Calculated properties

Task: estimate the GGA-PBEsol result for orthorhombic ordered GeS₀.₅Se₀.₅ (No. 25) (at the lattice parameters of Sn₂SSe).
Answer: avg. NN distance r_NN 2.624 angstrom and Ge-site bond length averaged over the 6 nearest neighbours 2.959 angstrom

Q: What does GGA-PBEsol give for cubic perovskite PbSnO₃ (under uniaxial strain of +2% in the [001] direction, other dimensions fixed)?
A: The avg. NN distance r_NN is 2.215 angstrom, the shortest Sn–neighbor distance in the first coordination shell is 2.038 angstrom and the longest Sn bond length in the first coordination shell is 2.078 angstrom.

Q: What does GGA-PBEsol give for alpha-Fe (under uniaxial strain of +2.4% in the [001] direction, other dimensions fixed)?
A: The avg. NN distance r_NN is 2.432 angstrom, the shortest Fe–neighbor distance in the first coordination shell is 2.432 angstrom and the longest Fe bond length in the first coordination shell is 2.432 angstrom.

Q: What does GGA-PBEsol give for Ti2VC3 (Immm) (+1% biaxial strain in the (100) plane, other dimensions held)?
A: The avg. NN distance r_NN is 2.116 angstrom, the shortest Ti–neighbor distance in the first coordination shell is 2.130 angstrom and the longest Ti bond length in the first coordination shell is 2.149 angstrom.

Task: estimate the GGA-PBE result for monoclinic PbSi₃C₂Ge₂ (No. 6) (under uniaxial strain of +2% in the [001] direction, other dimensions fixed).
Answer: avg. NN distance r_NN 2.144 angstrom, shortest Si–neighbor distance in the first coordination shell 1.851 angstrom and longest Si bond length in the first coordination shell 3.210 angstrom

Q: What does GGA-PBE give for trigonal CuAl (No. 156) (at the lattice parameters of AgAl)?
A: The avg. NN distance r_NN is 2.727 angstrom and the Cu-site bond length averaged over the 12 nearest neighbours is 2.853 angstrom.

Task: estimate the GGA-PBE result for monoclinic K₂Ge₂Se₅ (No. 11) (+6.75% shear deformation between [001] and [010]).
Answer: avg. NN distance r_NN 2.568 angstrom, shortest Ge–neighbor distance in the first coordination shell 2.303 angstrom and longest Ge bond length in the first coordination shell 2.427 angstrom

Task: estimate the GGA-PBEsol result for trigonal TiSiC₂ (No. 156) (at the lattice parameters of HfSiC₂).
Answer: avg. NN distance r_NN 2.000 angstrom and Ti-site bond length averaged over the 4 nearest neighbours 2.076 angstrom

Task: estimate the GGA-PBEsol result for rhombohedral TaHfCN (No. 160) (at the lattice parameters of TaNbCN).
Answer: avg. NN distance r_NN 2.195 angstrom and Hf-site bond length averaged over the 6 nearest neighbours 2.230 angstrom

Q: What does GGA-PBEsol give for monoclinic HfZr₂TiO₈ (No. 6) ((001) biaxial strain, ε_∥ = +3%, ε_⊥ = 0)?
A: The avg. NN distance r_NN is 1.969 angstrom, the shortest Ti–neighbor distance in the first coordination shell is 1.836 angstrom and the longest Ti bond length in the first coordination shell is 2.076 angstrom.

Q: What does GGA-PBE give for hexagonal Eu₃PBi (No. 187) (at the lattice parameters of Ba₃PBi)?
A: The avg. NN distance r_NN is 3.207 angstrom and the average Eu-site bond length (first coordination sphere) is 3.102 angstrom.

Task: estimate the GGA-PBE result for a freestanding sheet of InS (+0.75% in-plane uniaxial strain perpendicular to the shortest lattice vector).
Answer: avg. NN distance r_NN 2.552 angstrom, vertical height h between the lowest and highest atoms 5.172 angstrom, shortest S–neighbor distance in the first coordination shell 2.552 angstrom, longest S bond length in the first coordination shell 2.557 angstrom and lateral strain ε_lat (in-plane) -0.210 %

Q: What does rev-vdW-DF2 give for trigonal In₇GaTeSe₇ (No. 156) (+4.5% shear deformation between [11-20] and [1-100])?
A: The avg. NN distance r_NN is 2.658 angstrom, the shortest In–neighbor distance in the first coordination shell is 2.633 angstrom and the longest In bond length in the first coordination shell is 2.818 angstrom.

Q: What does rev-vdW-DF2 give for trigonal GaB₃N₂P₂ (No. 156) (at the lattice parameters of AlB₃N₂P₂)?
A: The avg. NN distance r_NN is 1.767 angstrom and the Ga-site bond length averaged over the 3 nearest neighbours is 1.767 angstrom.

Q: What does GGA-PBE give for orthorhombic InGa₃AlAs₅ (No. 44) (at the lattice parameters of InGa₃AlSb₅)?
A: The avg. NN distance r_NN is 2.714 angstrom and the As-site bond length averaged over the 4 nearest neighbours is 2.731 angstrom.

Task: estimate the GGA-PBE result for orthorhombic Ga₃Al₃NP₅ (No. 25) (at the lattice parameters of Ga₃Al₃NAs₅).
Answer: avg. NN distance r_NN 2.384 angstrom and P-site bond length averaged over the 4 nearest neighbours 2.441 angstrom

Task: estimate the GGA-PBE result for rhombohedral CoCu₂Al₂ (No. 160) ((0001) biaxial strain, ε_∥ = +2%, ε_⊥ = 0).
Answer: avg. NN distance r_NN 2.525 angstrom, shortest Co–neighbor distance in the first coordination shell 2.451 angstrom and longest Co bond length in the first coordination shell 2.768 angstrom

Task: estimate the GGA-PBE result for NiAs-type TiSb (at the lattice parameters of PtSb).
Answer: avg. NN distance r_NN 2.788 angstrom and Ti-site bond length averaged over the 8 nearest neighbours 2.796 angstrom

Q: What does GGA-PBEsol give for BaAl2TiO6 (P4/mmm) (on the lattice of BaAl2ZrO6)?
A: The avg. NN distance r_NN is 1.989 angstrom and the Ti-site bond length averaged over the 12 nearest neighbours is 2.501 angstrom.

Q: What does GGA-PBEsol give for GeSiC2 (P3m1) (+3.6% biaxial strain in the (11-20) plane, other dimensions held)?
A: The avg. NN distance r_NN is 1.953 angstrom, the shortest Ge–neighbor distance in the first coordination shell is 1.979 angstrom and the longest Ge bond length in the first coordination shell is 2.066 angstrom.

Task: estimate the GGA-PBEsol result for orthorhombic ordered NiGe₀.₅Si₀.₅ (No. 26) ((001) biaxial strain, ε_∥ = +2.4%, ε_⊥ = 0).
Answer: avg. NN distance r_NN 2.316 angstrom, shortest Ni–neighbor distance in the first coordination shell 2.292 angstrom and longest Ni bond length in the first coordination shell 2.823 angstrom

Task: estimate the PBE+D3(BJ) result for Sb2Se2Te (R-3m) (-1.5% uniaxial strain along [1-100], other dimensions held).
Answer: avg. NN distance r_NN 2.861 angstrom, shortest Te–neighbor distance in the first coordination shell 3.119 angstrom and longest Te bond length in the first coordination shell 3.123 angstrom

Q: What does rev-vdW-DF2 give for trigonal ordered Ti₀.₅Zr₀.₅Se₂ (No. 164) (at the lattice parameters of HfZrSe₄)?
A: The avg. NN distance r_NN is 2.654 angstrom and the Ti-site bond length averaged over the 6 nearest neighbours is 2.611 angstrom.

Task: estimate the GGA-PBEsol result for Nb2CrN3 (P-6m2) (on the lattice of Nb2MoN3).
Answer: avg. NN distance r_NN 2.163 angstrom and Cr-site bond length averaged over the 6 nearest neighbours 2.118 angstrom